When Rb2NaTcO4 (rubidium sodium technetium oxide) in I-4 is calculated with MACE-MPA-0 (machine-learned potential) (remark: without LO-TO splitting), the top optical phonon is 728 cm-1.
We ran rVV10 on SnZr3SeTe7 in Pm and found that its bulk modulus is 29 GPa.
We ran HSE06+D3 on beta-indium monoselenide (uniaxial [1-100] strain of +2%) and found that its lattice constant a is 4.082 Å, its lattice constant c is 17.13 Å, its density is 5.273 g/cm³, its mean distance to the nearest neighbour is 2.643 Å, its shortest distance from In to its first shell of neighbours is 2.643 Å and its longest distance from In to its first shell of neighbours is 2.791 Å. When unstrained InSe (P63/mmc) is measured, a = 4.005, c = 16.64 Å. When unstrained InSe (hexagonal, P63/mmc) is measured, the density is 5.55 g/cm³.
We ran rMS-RPBEl on InSn intermetallic in P4/mmm (4 GPa) and found that its calculated band gap is 0.00 eV. Experiment gives InSn (phase not stated) at ambient pressure a band gap of 0 eV (a metal, no gap).
We ran RPA@r²SCAN on MgMn4Sn intermetallic in F-43m and found that its energy of formation is 0.14 eV/atom.
When CrB-type YCo in Cmcm is calculated with r²SCAN+rVV10, the density of states within about 0.2 eV of the Fermi level is 0.966 states/eV per atom and the mean Fermi velocity is 1.810 10⁵ m/s.
When AsSeCl in P3m1 (-1.5% biaxial strain in the (0001) plane) is calculated with r²SCAN+D3(BJ), the energy relative to the unstrained cell is 3.720 meV/atom and the mean in-plane stress, positive in tension is -1.705 GPa.
We ran mBEEF on LaFeSb2 (lanthanum iron antimonide) in P4/nmm (remark: not the ground state; doubtful) and found that its calculated band gap is 0.00 eV.
When BaPdSi2 (barium palladium silicide) in R-3m is calculated with SOGGA11, the resistivity times mean free path, ρλ (in the basal plane) is 15.81 10⁻¹⁶ Ω m² and the resistivity times mean free path, ρλ (along c) is 41.97 10⁻¹⁶ Ω m².
We ran DFT (LDA) on NbAg intermetallic in P4/nmm and found that its calculated band gap is 0.00 eV.
When lithium hafnium chloride in R-3 (uniaxial [11-20] strain of -3%) is calculated with rVV10, the lowest optical phonon at the zone centre (negative if imaginary) is 82.94 cm⁻¹.
When MoAlB4 (molybdenum aluminum boride) in P6/mmm (uniaxial [1-100] strain of -1.6%) is calculated with DFT-PBEsol, the mean transverse strain is 0.310 %.
When Cs2LuAgBr6 (cesium lutetium silver bromide) in Fm-3m is calculated with revPBE0, the calculated band gap is 5.04 eV.
We ran DFT-HSE06 on K2CdCl2Br2 in I4/mmm (remark: doubtful) and found that its hole mass (harmonic mean over directions) is 1.667 m_e.
When CuSbTe in Pnma is calculated with PET-OMAD-S (machine-learned potential), the shear modulus (Hill average) is 17.27 GPa, the Young's modulus (Hill average) is 46.50 GPa, the Poisson's ratio (Hill average) is 0.346, the longitudinal speed of sound in a polycrystal is 3.436 km/s, the transverse speed of sound in a polycrystal is 1.667 km/s and the elastic Debye temperature is 183.9 K.
We ran DFT-PBEsol on Ga2Al2N3As in Cmm2 and found that its lowest optical phonon at the zone centre (negative if imaginary) is 131.4 cm⁻¹.
When SrMgO4 (strontium magnesium oxide) in C2 is calculated with vdW-DF2, the hole mass (harmonic mean over directions) is 2.022 m_e.
When indium vanadate-I is calculated with SOGGA11, the calculated smallest direct gap is 3.147 eV.
When AgAlTe2 in I-42d (at 4 GPa) is calculated with DFT-r2SCAN, the change in volume is -6.849 %.
When Ru3Sb2 (ruthenium antimonide) in P-3m1 is calculated with optB86b-vdW, the energy of formation is 0.23 eV/atom.
We ran HSE06+D3(BJ) on TaWV2S8 (tantalum tungsten vanadium sulfide) in Pmm2 (+2.4% equibiaxial strain in (010)) and found that its calculated band gap is 0.00 eV.
We ran DFT-PBEsol on La2RhGa in P4/mmm (remark: without LO-TO splitting) and found that its top optical phonon is 134 cm-1.
When Na5LiSb2 in P4/mmm is calculated with PBE0-1/3, the calculated band gap is 2.00 eV.
We ran PET-OMAD-S (machine-learned potential) on BaPtTe (barium platinum telluride) in P63/mmc and found that its elastic constant C44 is 26.31 GPa, its Poisson's ratio (Hill average) is 0.311, its longitudinal speed of sound in a polycrystal is 3.324 km/s, its transverse speed of sound in a polycrystal is 1.742 km/s and its elastic Debye temperature is 190.6 K.